Calculations on gallium incorporated on the titanium sublattice in ordered PbZr0.5Ti0.5O3 in R3m with DD-RSH-CAM (remark: a lower state may be missing; this method missed its lab check) yield a (1-/3+) transition level above the valence band of 0.66 eV and a (1-/3+) transition level below the conduction band of 3.76 eV.
Calculations on Ni-terminated δ-Ni2Si(100) (axes b < a < c) precovered with 5.7 Cl per nm² with adsorbed atomic I (A = 1.05 nm²) with rev-vdW-DF2 (remark: this method missed its lab check on clean surfaces) yield an E_ads (negative if bound) of -2.70 eV and a change in E_ads with respect to the pristine surface (positive = less strongly bound) of 0.41 eV.
Calculations on the aqueous half-reaction [Ni(H2O2)(O2)(H2O)4]⁺ + e⁻ ⇌ [Ni(HO2)2(H2O)4] (ligand, in any protonation state: peroxide) with PBE0-D3(BJ)/SMD//B3LYP-D4 with no outer waters and a literature proton hydration energy (remark: the same calculation in ωB97M-V/SMD missed its lab check; the method's mean absolute error on like measurements is 0.38 V; a ligand is largely a radical, so the oxidation state is only formal) yield an E°_red (vs. SHE) of 0.07 V.
Calculations on Si on Zr's site next to a vacancy of O in monoclinic ZrO2 in P21/c (charge -1, spin 1/2, on the O site with 3 Zr at a mean 2.09 Å, about C1 symmetry, nucleus: Zr with 6 O at 2.03 to 2.31 Å and 1 Si at 2.77 Å, 2.77 Å from the atom with the most spin) with r2SCAN on HSE06 geometries yield a ⁹¹Zr quadrupole coupling constant CQ of -32.1 MHz and a net spin within the atom's Voronoi cell of 0.181 electrons.
With rev-vdW-DF2, we obtain for atomic H on CO-precovered Mo(110) (12.5 CO/nm²) (A = 1.12 nm²) (remark: this method missed its lab check on clean surfaces) a ΔEf (vs. H2(g)) of -0.50 eV and a change in E_ads with respect to the pristine surface (positive = less strongly bound) of 0.21 eV.
Calculations on iridium incorporated on the titanium sublattice in rutile TiO2 (spin magnetic moments of 1 and 0 μB in charge states 0 and -1, respectively) with HSE06 + one-dimensional multiphonon theory (remark: depends on the cell's size; the host also self-traps holes; other routes probably dominate; such values missed their lab check badly, and real capture can be far faster) yield a direct multiphonon hole capture cross-section at room temperature, charge state -1 of 5.8e-20 cm², a direct multiphonon hole capture cross-section at 150 K, charge state -1 of 2.3e-20 cm², a direct multiphonon hole capture cross-section at 450 K, charge state -1 of 1.9e-19 cm², a nonradiative hole capture coefficient at room temperature, direct multiphonon emission, for a centre initially in charge state -1 of 4.2e-13 cm³/s and an Ea(σp) near 300 K, q = -1 before capture of 0.06 eV.
Calculations on the ligand transfer O* + BF3 → O-BF2* + F*, which hands F to a top Al atom (originally bonded to 3 O) on bare α-Al2O3(0001) (1.37 nm² cell) with r2SCAN+rVV10 (remark: other bonds change too) yield a reaction ZPE change, ΔZPE_rxn (product minus separated reactants) of 0.00 eV.
Calculations on Gd on Te's site in α-TeO2 in P41212 (with the pure elements as reservoirs) with rev-vdW-DF2 with HSE06 band edges (remark: not converged with the cell's size; the guest's 4f shell is frozen; not checked against measurements) yield a ΔHf (EF = E_VBM + Eg/2) of -6.51 eV and a ground-state defect charge for EF − EV = Eg/2 of -1 e.